monoclinic LaY4GaSe4 (space group #8) | PET-OMAD-S (machine-learned potential) | formation energy -1.65 eV atom⁻¹
tetragonal Sc2ZrIr9 (space group #123), neutral interstitial nitrogen atom, 24-atom supercell, elemental reference states | r2SCAN+SOC | formation enthalpy 1.21 eV
NbWSi3C5 (space group P3m1), neutral Cu interstitial, 40-atom cell | r2SCAN+SOC (remark: doubtful: the cells may differ in a second way, such as a distortion that only some of them made, so their differences needn't come from the stated change) | density of states N(E) averaged over approximately EF ± 0.4 eV 0.200 states/eV per atom
Mg2CdO3 (space group Cc), (010) surface, 15.1 Å film | hybrid DFT (HSE06) | specific surface energy 1.13 J m⁻²
hexagonal Hg3AsS4Br (space group #186), mercury-site copper, on 1 of 12 sublattice sites | DFT (PBEsol) | cell spin magnetic moment 1 Bohr magnetons | maximum atom-resolved spin moment 0.296 Bohr magnetons
monoclinic Cs3PSeS2 (space group #8) | hybrid DFT (HSE06) | enthalpy of mixing ΔH_mix from the R3m end members Cs3PS3 and Cs3PSe3 0.286 meV per atom
PtNi2Al3 (space group P-3m1) | TM | density of states N(E) averaged over approximately EF ± 0.4 eV 0.432 states/eV per atom
rhombohedral Zr3NbC2N2 (space group #166) | HISS | density of states N(E) averaged over approximately EF ± 0.4 eV 0.254 states/eV per atom
Co2AlSi2 (space group P-3m1) | PBEsol+DMFT | largest long-lived d-shell local moment in the paramagnetic state 0.044 Bohr magnetons | largest instantaneous d-shell magnetic moment 1.285 Bohr magnetons
tetragonal CdZn4Se4Te (space group #119) | DFT (r2SCAN) | average electron effective mass 0.11 m_0
In4Ga3N7 (space group R3m), neutral In-on-Ga antisite (site 1 of 3), 42-atom cell, from the pure elements | DFT (PBEsol) | formation enthalpy 0.85 eV
monoclinic Ba2CaTaO6 (space group #12) | AM05 | density of states N(E) averaged over approximately EF ± 0.4 eV 0.840 states/eV per atom
hexagonal BaAuSb (space group #194), barium-site yttrium, on 1 of 8 sublattice sites | hybrid DFT (HSE06) (remark: doubtful) | cell spin magnetic moment 0.255 Bohr magnetons | maximum atom-resolved spin moment 0.032 Bohr magnetons
cubic HfAgCuIn(1 1 0) slab (space group #216), 9.2 Å slab | DFT (PBEsol) | work function φ 4.59 eV
trigonal Ge4Si5C3 (space group #156), germanium-site bismuth (site 1 of 4), on 1 of 12 sublattice sites | DFT (r2SCAN) | density of states N(E) averaged over approximately EF ± 0.4 eV 0.106 states/eV per atom
In3Te4 (space group R-3m), Sb substituting for In (site 1 of 2), 1 in 12 | DFT (LDA) (remark: doubtful: it includes the strain energy of another functional's geometry) | substitution energy 0.64 eV
triclinic CsHS2O7(0 1 0) slab (space group #2), 7.6 Å slab | DFT (LDA) | calculated VBM–CBM gap 5.31 eV
orthorhombic Au2Cu(1 0 0) slab (space group #62), 8.3 Å slab | DFT (r2SCAN) (remark: doubtful: it includes the strain energy of another functional's geometry) | specific surface energy 1.17 J m⁻²
Fe2NiTe2, iron-site gallium in a sheet, on 1 of 8 sublattice sites | DFT (LDA) (remark: doubtful) | work function φ 4.17 eV
tetragonal YZr4Ru5(1 1 0) slab (space group #123), 9.2 Å slab | DFT (r2SCAN) | density of states N(E) averaged over approximately EF ± 0.2 eV 0.856 states/eV per atom
CaSi2O5 (space group P-1), Sn substituting for Si (site 5 of 5), 1 in 8 | MS1 | calculated widest gap in the density of states around EF 4.257 eV | calculated E_gap (HOMO-LUMO) 4.257 eV
monoclinic Mg3Hf2TaN6 (space group #12) | DFT (r2SCAN) | lattice parameter along the a axis 13.66 Å | lattice parameter b 3.133 Å | length of lattice vector c 6.280 Å
kesterite copper zinc tin sulphide, zinc-site manganese, on 1 of 4 sublattice sites | hybrid DFT (HSE06) | calculated widest gap in the density of states around EF 1.389 eV | calculated E_gap (HOMO-LUMO) 1.389 eV | cell spin magnetic moment 5 Bohr magnetons | maximum atom-resolved spin moment 4.433 Bohr magnetons
Ag2TlAsS4 (space group I222) | DFT (PBEsol) | average electron effective mass 0.90 m_0